First-principles data

a free-standing (001) film of 6 cation layers cut from polar orthorhombic (Pca21) Hf0.5Zr0.5O2, polar axis c, Hf and Zr in alternate planes, 1×2 cell, with 2 × (OH⁻ added on the positive face and H⁺ added on the negative face), doped with 1 Ge for Hf per 53 Å² cell, dopants in the outermost cation layer at the polarization's negative face | PBEsol on r2SCAN+rVV10 geometries (remark: the same calculation in r2SCAN+rVV10 missed its lab check; includes a lasting rearrangement of the host) | segregation energy from the film's middle (negative if favorable) -1.309 eV per Ge